TM gives the orthorhombic ZnBaO2 (010) surface (No. 33) (film 11.0 angstroms in thickness) an electron affinity χ of 1.61 eV.
HSE06 predicts that the monoclinic ZnCa5O6 (010) surface (No. 12) (film 14.9 angstroms in thickness) has an electron affinity χ of 1.08 eV.
PBEsol+D3(BJ) gives a nanosheet of tetragonal LiO2Cl (No. 138) (1L) an electron affinity χ of 0.63 eV.
HSE06 predicts that the monoclinic AgAs2 (001) surface (No. 14) (film 11.6 angstroms in thickness) has an electron affinity χ of 4.61 eV.
HSE06+D3(BJ) gives a sheet of CuSe2Cl (P21/c) (1 layer) an electron affinity χ of 4.55 eV.
sX-LDA predicts that the monoclinic Zn3HgBe2S6 (100) surface (No. 5) (film 11.1 angstroms in thickness) has an electron affinity χ of 3.78 eV.
HSE06 gives the orthorhombic VWO4 (010) surface (No. 60) (film 5.5 angstroms in thickness) (remark: not the ground state) an electron affinity χ of 4.23 eV.
HSE06 gives the (010) surface of BaScAuSe3 (P21/m) (10.2 Å film) an electron affinity χ of 3.57 eV.
LDA predicts that the tetragonal Sn2Pb3S3Se2 (100) surface (No. 107) (film 8.4 angstroms in thickness) has an electron affinity χ of 3.89 eV.
PBEsol predicts that the monoclinic BiYO4 (010) surface (No. 15) (film 11.0 angstroms in thickness) has an electron affinity χ of 6.11 eV.
LDA predicts that a sheet of ThOI2 (R3m) (1 layer) has an electron affinity χ of 4.47 eV.
HLE17 predicts that the orthorhombic ZnHgSSe (110) surface (No. 17) (film 4.1 angstroms in thickness) has an electron affinity χ of 4.82 eV.
HSE06 predicts that the (110) surface of CdZnTe2 (Pmc21) (3.8 Å film) has an electron affinity χ of 3.13 eV.
BEEF-vdW gives the monoclinic AlGaB2P4 (010) surface (No. 8) (film 3.5 angstroms in thickness) an electron affinity χ of 4.32 eV.
HSE06 gives a (111)-oriented slab of ThCs2I6 (thickness ≈ 14 Å, indices referred to the ordered cell, Br substituted for the outermost I) an electron affinity χ of 2.00 eV.
PBEsol predicts that the monoclinic Al2GaPSb2 (010) surface (No. 8) (film 6.3 angstroms in thickness) has an electron affinity χ of 5.04 eV.
HSE06 predicts that a nanosheet of Sn2GeS2Se4 has an electron affinity χ of 5.24 eV.
r2SCAN predicts that the monoclinic HgMgS2 (010) surface (No. 8) (film 7.6 angstroms in thickness) has an electron affinity χ of 4.10 eV.
r2SCAN gives the monoclinic AlGa4As5 (010) surface (No. 8) (film 6.0 angstroms in thickness) an electron affinity χ of 4.80 eV.
HSE06 predicts that the trigonal InCr2Cl6 (11-20) surface (No. 162) (film 6.2 angstroms in thickness) has an electron affinity χ of 5.50 eV.
r²SCAN+D4 predicts that the tetragonal Li2O (100) surface (No. 136) (film 10.7 angstroms in thickness) has an electron affinity χ of 0.80 eV.
r²SCAN+D3(BJ) gives the orthorhombic ZnO (001) surface (No. 62) (film 5.2 angstroms in thickness) an electron affinity χ of 3.56 eV. Experimentally, ZnO (P63mc) has an electron affinity of 4.5 eV.
HLE16 gives the orthorhombic Ga3In2As3Sb2 (100) surface (No. 44) (film 6.3 angstroms in thickness) an electron affinity χ of 4.77 eV.
HSE06 gives the monoclinic La3NOS2 (100) surface (No. 12) (film 7.8 angstroms in thickness) an electron affinity χ of 2.41 eV.